PW6B95-D3(BJ)//ωB97X-D3(BJ) run on the gas-phase protolysis NiCp2 + CH3CH2OH → Ni(CH3CH2O)Cp + CpH (remark: the same calculation in ωB97M-V missed its lab check on transition metals' reaction enthalpies) finished: enthalpy change of the reaction at 298 K = 97.0 kJ mol⁻¹
r²SCAN-D4//ωB97X-D3(BJ) run on the gas-phase ligand exchange IrH2F4 + SiH4 → IrH3F3 + SiH3F (remark: not checked against measurements; a species has a lower, rearranged form; strong spin-orbit coupling is left out; a species is a high-lying quartet, not what would really form) finished: enthalpy change of the reaction at 298 K = -68.3 kJ mol⁻¹
PW6B95-D3(BJ)//ωB97X-D3(BJ) run on the gas-phase silylation SiH3N(CH3)2 + Si2Cl6 → CH3N(CH3)SiH2SiCl3 + SiHCl3 (remark: not checked against measurements) finished: enthalpy change of the reaction at 298 K = -12.3 kJ mol⁻¹
r²SCAN-D4//ωB97X-D3(BJ) run on gas-phase abstraction Cu(Me-amd) + Cl → Cu(CH₃NC(CH₂)NCH₃) + HCl, Me-amd: N,N'-dimethylacetamidinate (remark: the same calculation in ωB97M-V missed its lab check on transition metals' reaction enthalpies) finished: enthalpy change of the reaction at 298 K = -50.0 kJ mol⁻¹
CCSD(T)//ωB97X-D3(BJ) run on gas-phase ligand-exchange reaction SiH₃I + AlH₃ → SiH₄ + AlH₂I (remark: not checked against measurements) finished: enthalpy change of the reaction at 298 K = -77.7 kJ mol⁻¹
PW6B95-D3(BJ)//ωB97X-D3(BJ) run on gas-phase protolysis Al(CH3CH(CH3)O)(CH3)2 + CH3C(O)OH → Al(CH3C(O)O)(CH3)2 + CH3CH(CH3)OH finished: enthalpy change of the reaction at 298 K = -76.8 kJ mol⁻¹
PBE0-D3(BJ)//ωB97X-D3(BJ) run on gas-phase abstraction from GeH₄ by CF₃ to form GeH₃ and CHF₃ finished: enthalpy change of the reaction at 298 K = -80.5 kJ mol⁻¹
ωB97M-V//ωB97X-D3(BJ) run on silyl-transfer reaction RuCl₄ + SiH₂Cl₂ → Ru(SiHCl₂)Cl₃ + HCl in the gas phase (remark: not checked against measurements; a ground state's spin is unsure) finished: enthalpy change of the reaction at 298 K = -51.5 kJ mol⁻¹, reaction Gibbs free energy (T = 100 °C, p = 1 bar) = -52.4 kJ mol⁻¹, reaction Gibbs free energy (T = 200 °C, p = 1 bar) = -52.3 kJ mol⁻¹, reaction Gibbs free energy (T = 300 °C, p = 1 bar) = -52.2 kJ mol⁻¹, reaction Gibbs free energy (T = 400 °C, p = 1 bar) = -52.2 kJ mol⁻¹
PW6B95-D3(BJ)//ωB97X-D3(BJ) run on gas-phase abstraction from MoOCl₄ by GeH₃ to form MoOCl₃ and GeH₃Cl (remark: the same calculation in ωB97M-V missed its lab check on transition metals' reaction enthalpies) finished: enthalpy change of the reaction at 298 K = -209.5 kJ mol⁻¹
PBE0-D3(BJ)//ωB97X-D3(BJ) run on protonolysis reaction RhClF₂(g) + HF(g) → RhF₃(g) + HCl(g) (remark: the same calculation in ωB97M-V missed its lab check on transition metals' reaction enthalpies) finished: enthalpy change of the reaction at 298 K = 89.7 kJ mol⁻¹
PBE0-D3(BJ)//ωB97X-D3(BJ) run on gas-phase oxidative addition TaHCp2 + HCl → TaH2Cp2Cl (remark: the same calculation in ωB97M-V missed its lab check on transition metals' reaction enthalpies; strong spin-orbit coupling is left out; the path may end in a higher isomer of the product) finished: enthalpy change of the reaction at 298 K = -190.0 kJ mol⁻¹
PW6B95-D3(BJ)//ωB97X-D3(BJ) run on gas-phase ligand-exchange reaction Ir(CH₃)F₅ + Al(CH₃)₃ → Ir(CH₃)₂F₄ + Al(CH₃)₂F (remark: not checked against measurements; strong spin-orbit coupling is left out) finished: enthalpy change of the reaction at 298 K = -298.4 kJ mol⁻¹